Simulation summary

Calculations on LiWF6 (space group P-1) with HSE06 hybrid DFT yield a computed bandgap of 2.03 eV.

Calculations on Y$_{2}$SmLi$_{3}$Se$_{6}$ (space group C2/m) with r2SCAN meta-GGA (remark: 4f levels left out) yield a convex hull distance ΔE$_{hull}$ of 1 meV/atom and a density of 4.84 g cm⁻³.

Calculations on RbGd(NH2)4 (space group C2/c) with r²SCAN shifted to the HSE06 gap yield a zero-frequency electronic refractive index of 1.66, an ε$_{∞}$ of 2.75, a 589 nm refractive index of 1.69, a zero-frequency electronic birefringence Δn(0) of 0.032, a birefringence Δn at 589 nm of 0.041 and an Abbe coefficient of 31.

Calculations on Ta5Ge3 (space group I4/mcm) with r2SCAN meta-GGA yield a modulus of rigidity (G) of 119 GPa, an E of 301 GPa, a lateral contraction ratio ν of 0.27, a density of 14.1 g cm⁻³, a bulk modulus of 215 GPa and a universal anisotropy index (5G_V/G$_{R}$ + K$_{V}$/K$_{R}$ − 6) of 0.05.

With r2SCAN meta-GGA, we obtain for Ga$_{3}$AgHf$_{2}$ (space group Cm) an EFG V$_{zz}$ (Ag) of 5.10 ×10²¹ V/m² and an EFG asymmetry (Ag) of 0.64.

Calculations on CaCl$_{2}$·6H$_{2}$O (space group P321) with r²SCAN+rVV10 shifted to the HSE06 gap yield a zero-frequency electronic refractive index of 1.56, an ε$_{∞}$ of 2.45, a 589 nm refractive index of 1.58, a zero-frequency electronic birefringence Δn(0) of 0.052, a birefringence Δn at 589 nm of 0.053 and an Abbe coefficient of 60. As measured, CaCl2·6H2O (P321) has a refractive index of 1.5504 (single crystal, at 589 nm, in the basal plane).

Calculations on LaSrTlCl$_{6}$ (space group P$\bar{3}$1c) with r²SCAN+rVV10 yield a convex hull distance ΔE$_{hull}$ of 111 meV/atom, a cohesion energy of 4.25 eV/atom, a density of 3.49 g cm⁻³ and an energy of formation including the spin-orbit interaction of -2.403 eV/atom.

With r²SCAN+rVV10, we obtain for Pb6O4(BO3)(NO3) (space group Pmmn) an electron effective mass along b of 0.89 m0, a m$_{e}$* along c of 2.5 m0 and an electron effective mass along [100] of 3.6 m0.

Calculations on WSnCu$_{6}$S$_{8}$ (space group F$\bar{4}$3m) with r²SCAN shifted to the HSE06 gap yield a 589 nm absorption coefficient due to k-conserving transitions of 4.5 per μm and a limiting efficiency of a 0.5-micrometre-thick solar cell based on the direct absorption spectrum of 29.4 %.

With r2SCAN meta-GGA, we obtain for Ba$_{2}$Si$_{3}$O$_{8}$ (dibarium trisilicate) (space group P2$_{1}$) a bulk-to-shear modulus ratio of 1.80, a speed of sound (longitudinal) of 5.25 km/s, a transverse speed of sound of 2.96 km/s, a mean acoustic wave velocity of 3.30 km/s, a Debye characteristic temperature of 392 K and a glass limit of κ$_{lat}$ of 0.99 W/(m·K).

With r²SCAN shifted to the HSE06 gap, we obtain for Ag$_{2}$CaGeS$_{4}$ (space group I222) a computed absorption onset relative to the band gap of 1.45 eV, a lowest photon energy with direct absorption coefficient α$_{dir}$ ≥ 10 μm⁻¹ of 3.42 eV, a 589 nm absorption coefficient due to k-conserving transitions of 0.21 per μm and a limiting efficiency of a 0.5-micrometre-thick solar cell based on the direct absorption spectrum of 6.6 %.

Calculations on K$_{2}$TiO$_{3}$ (potassium metatitanate) (space group Cmcm) with r2SCAN meta-GGA yield an electron DOS effective mass of 2.5 m0, a N$_{c}$ at 300 K of 9.7e+19 cm^-3, a splitting between the lowest and second-lowest conduction bands of 0.67 eV, an effective mass (holes) of 2.3 m0, a hole DOS mass m$_{dh}$ of 4.6 m0 and a VB effective density of states at 300 K of 2.5e+20 cm^-3.

With r2SCAN meta-GGA, we obtain for Rb2Na2CeO4 (space group C2/m) a hole effective mass at 8° from the c* axis of 4.5 m0, a m*$_{h}$,b of 26 m0 and a hole effective mass at 8 degrees from the crystallographic a direction of 39 m0.

Calculations on Al$_{3}$PtMg (space group P2$_{1}$/m) with r2SCAN meta-GGA yield a stiffness coefficient c$_{11}$ of 139 GPa, a stiffness coefficient c$_{12}$ of 78.3 GPa, a stiffness coefficient c$_{13}$ of 74.3 GPa, a stiffness coefficient c$_{22}$ of 72.9 GPa, a stiffness coefficient c$_{23}$ of 83.3 GPa and a stiffness coefficient c$_{33}$ of 141 GPa.

Calculations on AgKCsBr$_{4}$ (space group Cmcm) with r²SCAN+rVV10 yield an E$_{form}$ of -1.29 eV/atom.

With HSE06 hybrid DFT, we obtain for tetragonal tungsten bronze Nb$_{5}$CeK$_{2}$O$_{15}$ a size of the largest magnetic moment inside any cerium atomic sphere of 0.95 Bohr magnetons.

Calculations on Ca2Ni2P (space group C2/c) with r2SCAN meta-GGA yield a Ca-3d N(E$_{F}$) per eV per Ca atom of 0.31, a Ni-3d N(E$_{F}$) per eV per Ni atom of 0.56 and a P-3p N(E$_{F}$) per eV per P atom of 0.37.

With r2SCAN meta-GGA, we obtain for CuAl8 (space group I4/mmm) a closest Al–Al contact distance of 2.72 Å and a shortest Cu–Al distance of 2.75 Å.

With r2SCAN meta-GGA, we obtain for NaPtPaS3 (space group Cmcm) a shortest Pt–S distance of 2.40 Å, a shortest Pa–S distance of 2.72 Å and a shortest Na–S distance of 3.00 Å.

Calculations on RbSb2(PO4)(SO4)2 (space group P-1) with r²SCAN shifted to the HSE06 gap yield a zero-frequency electronic refractive index of 1.75, an ε$_{∞}$ of 3.05, a 589 nm refractive index of 1.77, a zero-frequency electronic birefringence Δn(0) of 0.075, a birefringence Δn at 589 nm of 0.082 and an Abbe coefficient of 40.

With r2SCAN meta-GGA, we obtain for SrCa$_{4}$P$_{3}$O$_{12}$F (space group P6$_{3}$) a stiffness coefficient c$_{11}$ of 157 GPa, a stiffness coefficient c$_{12}$ of 54.6 GPa, a stiffness coefficient c$_{13}$ of 60.5 GPa, a stiffness coefficient c$_{33}$ of 174 GPa and a stiffness coefficient c$_{44}$ of 45.4 GPa.

With r²SCAN+rVV10, we obtain for NaGeAsSe$_{3}$ (space group P2$_{1}$/m) a hole DOS mass m$_{dh}$ of 1.5 m0, a VB effective density of states at 300 K of 4.6e+19 cm^-3 and a valence-band separation E$_{v1}$ − E$_{v2}$ of 0.34 eV.

With HSE06 hybrid DFT, we obtain for Sc$_{2}$ErCs$_{3}$Te$_{6}$ (space group C2/m) (remark: 4f levels left out) a computed direct band gap of 2.28 eV, a computed energy gap including spin-orbit interaction of 1.36 eV and a computed smallest same-k valence-to-conduction gap with SOC of 1.99 eV.

With r²SCAN+rVV10, we obtain for Pt$_{2}$Sr$_{3}$Sb$_{3}$ (space group Cmcm) a computed energy gap including spin-orbit interaction of 0.00 eV.